First-principles data

Formula  Symmetry  Case  Theory  Remark  Result
MgB2C2  Pnnm  -  r²SCAN  -  atomic volume 9.2 A^3/atom
LuY2N3  Imm2  -  GGA-PBEsol  -  polycrystalline shear wave velocity 2.322 km s⁻¹; Debye temperature derived from elastic moduli 301.4 K
Hg4SiGe3Te4  P3m1  -1.5% biaxial strain in the (0001) plane  r²SCAN  doubtful  ΔE vs. the undeformed cell 1.509 meV/atom
Ti₃Pd₅  P4/mmm  +3% biaxial strain in the (001) plane, other dimensions held  GGA-PBEsol  -  lowest zone-center optical phonon frequency (negative if imaginary) 55.14 cm-1
Cu₂TeI₆  R-3  -  HSE06+D3  -  theoretical direct band gap 2.118 eV
indium(III) phosphate (InPO₄)  Cmmm  +1.8% shear strain between [010] and [100]  HSE  -  mean nearest-neighbour distance 1.762 Å; d_min(P–first shell) 1.624 Å; longest P bond length in the first coordination shell 1.816 Å
Ge₃S₄Se₂  C2/m  -  r²SCAN+D3(BJ)  -  atomic volume 20.9 A^3/atom
Li2PtH4  I4/mmm  -  HSE  -  theoretical direct band gap 3.318 eV
NbMo₃S₂Se₆  P3m1  -  r²SCAN+D3(BJ)  -  atomic volume 20.2 A^3/atom
Ga₇N₂P₄As  R3m  -  PET-OMat-S (machine-learned potential)  -  elastic constant C44 42.56 GPa; VRH Poisson's ratio 0.256; H_V (empirical estimate) 7.124 GPa; longitudinal acoustic velocity (polycrystalline average) 5.612 km s⁻¹; polycrystalline shear wave velocity 3.215 km s⁻¹; Debye temperature derived from elastic moduli 401.5 K
SrSiSO₆  P312  -  BEEF-vdW  without LO-TO splitting  maximum zone-center phonon frequency (no LO-TO splitting) 856 cm-1
ScLaAgCu  F-43m  -  HSE  -  theoretical energy band gap 0.00 eV
Ca₂SiSe₅  Cm  -  r²SCAN  without LO-TO splitting  maximum zone-center phonon frequency (no LO-TO splitting) 478 cm-1
BaSrPd₄Sn₄  P-1  -  HSE  doubtful  mixing energy relative to BaPd₂Sn₂ and SrPd₂Sn₂ in the C2/m structure 3.661 meV/atom
Ti₃S₃Se₂Te  R3  at 2 GPa  SOGGA11  -  theoretical energy band gap 0.00 eV
Pt2RhCu3  P4/mmm  -  MACE-MPA-0 (machine-learned potential)  -  enthalpy of formation -0.04 eV per atom